Q: What does HSE06 give for K3Au3H4F2 (space group Cm)?
A: The calculated E_g (direct) is 3.745 eV.

Task: estimate the r²SCAN result for InGa2AlP4 (space group No. 115) ((001) biaxial strain, ε = -0.5%).
Answer: calculated E_g (direct) 1.774 eV

Task: estimate the HSE06 result for ScGe2NbO8 (space group I-4).
Answer: calculated E_g (direct) 4.673 eV

Q: What does HSE06+D3(BJ) give for Te2Se (space group No. 160) (1 GPa)?
A: The calculated E_g (direct) is 0.889 eV.